Calculated properties

Within r2SCAN meta-GGA, the (001) facet of Ag₂Zn₃Ga₂ (space group C2/m, monoclinic) (film thickness 6.5 Å) is found to have a theoretical electronic band gap of 0.00 eV.
Within DFT (PBEsol), AcHO₂ (space group P2₁/m, monoclinic) is found to have a mean atomic volume of 14.5 Å³ per atom.
P substituting for As in Ag2VAsO6 (space group P-1) (1 in 4) was studied in DD-RSH-CAM, where its theoretical largest eigenvalue gap in the neighborhood of the Fermi level equals 4.328 eV and its theoretical electronic gap between occupied and empty levels equals 4.328 eV.
Within HSE06 hybrid DFT, the (110) surface of TaCo2Al (space group Fm-3m) (4.2 Å film) is found to have a work function Φ of 4.81 eV.
BaSr₂S₃ (space group Immm, orthorhombic) was studied in r2SCAN meta-GGA, where its cell parameter a equals 4.355 Å, its lattice parameter b equals 6.194 Å and its cell parameter along the c axis equals 13.11 Å.
Within r2SCAN meta-GGA, the (110) facet of Y₃Te₂Se (space group I4/mmm, tetragonal) (film thickness 11.8 Å) is found to have a surface formation energy of 0.36 J m⁻².
PbCdSnS3 (space group P3m1) was studied in DFT (PBEsol), where its theoretical electronic band gap equals 0.34 eV.
The (010) surface of Mg5La6Ag (space group Cmmm) (16.5 Å film) was studied in HSE06 hybrid DFT (remark: doubtful: it includes the strain energy of another functional's geometry), where its surface formation energy equals 0.90 J m⁻².
A nanosheet of HfSnS₂Te₂ (space group P2/m, monoclinic) (thickness 1 layer) was studied in DFT-LDA (remark: doubtful), where its work function Φ equals 5.66 eV.
Within HSE06 hybrid DFT, the (100) facet of AuAl (space group I4/mcm, tetragonal) (film thickness 13.1 Å) is found to have a density of states within about 0.2 eV of the Fermi energy of 0.213 states/eV per atom.
Within MACE-MPA-0 (machine-learned potential), Zn₃PbSe₄ (space group Pm-3m, cubic) (remark: doubtful: the cell and its end members may not have kept one structure) is found to have a ΔH_mix relative to PbSe (Fm-3m) and ZnSe (Fm-3m) of 133.0 meV/atom.
Mg₆NiO₈ (space group Fm-3m, cubic) was studied in DD-r²SCANH, where its theoretical largest eigenvalue gap in the neighborhood of the Fermi level equals 4.376 eV and its theoretical electronic gap between occupied and empty levels equals 4.376 eV.
Within HSE06 hybrid DFT, the (010) facet of Ni₃Cu₇ (space group C2/m, monoclinic) (film thickness 7.1 Å) is found to have a theoretical electronic band gap of 0.00 eV.
Within r²SCAN+rVV10, CrGaSe₃ (space group P2₁/m, monoclinic) is found to have an average interlayer distance d of 10.01 Å.
A neutral Pd vacancy (site 5 of 5) in PtPd₁₂In₃ (space group P4/mmm, tetragonal) (32-site supercell) was studied in DFT (PBEsol), where its density of states within about 0.4 eV of the Fermi energy equals 0.922 states/eV per atom.
Within DFT (PBEsol), a neutral Zr vacancy in ZrVRh₆ (space group P4/mmm, tetragonal) (pure-element reservoirs, 32-atom supercell) is found to have an E_form of 5.47 eV.
Within HSE06 hybrid DFT, a neutral H interstitial in Ba₆PdN (space group C2/m, monoclinic) (pure-element reservoirs, 32-atom supercell) (remark: doubtful: it includes the strain energy of another functional's geometry) is found to have an E_form of -0.76 eV.
AgSn4Sb5 (space group I4/mmm) was studied in DFT (PBEsol), where its lowest ω_opt(Γ) (< 0 if imaginary) equals 15.85 cm-1.
The (010) facet of Sc₃As₂S (space group Immm, orthorhombic) (film thickness 10.7 Å) was studied in r²SCAN+rVV10 (remark: doubtful), where its density of states within about 0.2 eV of the Fermi energy equals 0.251 states/eV per atom.
Within DFT (PBEsol), the (110) facet of Pt₃Cu (space group P4/mmm, tetragonal) (film thickness 7.7 Å) is found to have a density of states within about 0.2 eV of the Fermi energy of 1.282 states/eV per atom.
A substitutional Y impurity at the Hf site (13-fold site) in Hf₄RhAu (space group P4/mmm, tetragonal) (1 out of 16) was studied in optPBE-vdW, where its energy of substitution equals 0.74 eV.
Within DFT (PBEsol), a neutral Sc-on-Al antisite in Sc3PtGa2Al3 (space group P-62m) (27-atom cell) (remark: doubtful: the average over energy may be far from the value at the Fermi level itself, and can even change the other way) is found to have a density of states within about 0.4 eV of the Fermi energy of 0.381 states/eV per atom.
Within DFT-LDA, the (11-20) surface of BeCdHgS3 (space group P3m1) (5.8 Å film) is found to have an ionisation energy of 6.14 eV.
A neutral H interstitial in cubic Hf₃N₄ (space group I-43d, cubic) (28-atom simulation cell, N-rich chemical potentials) was studied in r2SCAN meta-GGA, where its E_form equals 2.48 eV.
A substitutional P impurity at the C site in V₄SnC₂Se (space group P-6m2, hexagonal) (1 out of 8) was studied in DFT (PBEsol), where its energy of substitution equals 0.50 eV.
Within r2SCAN meta-GGA, the (010) surface of TiSn2 (space group Fddd) (4.8 Å film) is found to have a nearest-neighbor distance averaged over all atoms of 2.765 Å, a slab thickness between the outermost nuclei of 3.150 Å and a minimum interatomic distance of 2.553 Å.
A neutral Si-on-Ta antisite defect (9-fold site) in Ta₂Si (space group Pnma, orthorhombic) (24-atom simulation cell, Si-rich chemical potentials) was studied in r2SCAN meta-GGA, where its E_form equals 1.86 eV.
Within r2SCAN meta-GGA, LaNi₂Ga₅ (space group Immm, orthorhombic) is found to have a mean atomic volume of 16.8 Å³ per atom.
The (010) facet of TiRh₆Al₅ (space group Cmmm, orthorhombic) (film thickness 6.3 Å) was studied in HSE06 hybrid DFT (remark: doubtful: it includes the strain energy of another functional's geometry), where its surface formation energy equals 2.01 J m⁻².
A substitutional Zr impurity at the Bi site (site 2 of 2) in a sheet of SnGeBi₄Te₈ (1 out of 8) was studied in N12, where its energy of substitution equals -0.90 eV.
K₂Mg₂AsSb (space group P4mm, tetragonal) was studied in r²SCAN+SOC (remark: doubtful), where its orientationally averaged effective hole mass (harmonic average) equals 0.559 mₑ.
LaIrGe (space group P2₁3, cubic) was studied in r2SCAN meta-GGA, where its theoretical electronic band gap equals 0.00 eV. Experimentally, LaIrGe (tI12 (LaPtSi), I41md) has a band gap of 0 eV (a metal, no gap).